Computed values

compound; method; Ga–Ga nearest-neighbor distance [Å]; NN Zr–Ga separation [Å]
D023-Ga3Zr; r²SCAN; 2.79; 2.80